First-principles data

Task: estimate the HSE result for SrTiF6 in R-3m.
Answer: calculated band gap 6.58 eV

Q: What does r²SCAN+rVV10 give for Sr2ZnO2IBr in I4mm?
A: The valence-band separation E_v1 − E_v2 is 1.44 eV.

Task: estimate the r²SCAN result for Sc3Pd2Ag4 in No. 15.
Answer: formation energy -0.44 eV per atom

Q: What does r²SCAN give for TiNbMnFe in P4mm?
A: The zz component of the Fe electric-field-gradient tensor in its principal axis system is -1.00 ×10²¹ V/m² and the η_Q(Fe) is 0.00.